Computed values

## La<sub>2</sub>AuZnGe<sub>2</sub> (space group Pmm2, orthorhombic)
r2SCAN meta-GGA results
avg. Bader charge (La): 1.59 e
avg. Bader charge (Au): -1.16 e
avg. Bader charge (Zn): -0.33 e
avg. Bader charge (Ge): -0.84 e

## BaMgZnIn2 (space group I-4m2)
r2SCAN meta-GGA results
avg. Bader charge (Ba): 1.22 e
avg. Bader charge (Mg): 1.35 e
avg. Bader charge (Zn): -0.34 e
avg. Bader charge (In): -1.12 e